Computed values

When TiVSiGe (space group #8) is calculated with PET-OMat-S (machine-learned potential), the enthalpy of formation is -0.34 eV/atom.
When the In<sub>2</sub>GaPAs<sub>2</sub>(11-20) surface (space group #156) (8.4 Å thick film) is calculated with DFT (PBE), the surface energy σ is 0.41 J/m^2.
We ran DFT (PBEsol) on a film with its surfaces parallel to the (001) planes of MnSe<sub>2</sub> (manganese selenide) (roughly 9 angstroms thick) (remark: not the ground state) and found that its calculated band gap E<sub>g</sub> is 0.00 eV.
We ran DFT-LDA on the (0 1 0) face of HfZrNbN<sub>3</sub> (hafnium zirconium niobium nitride) (space group #44) (8.9 Å thick film) (remark: doubtful: it includes the strain energy of another functional's geometry) and found that its surface energy σ is 1.97 J/m^2.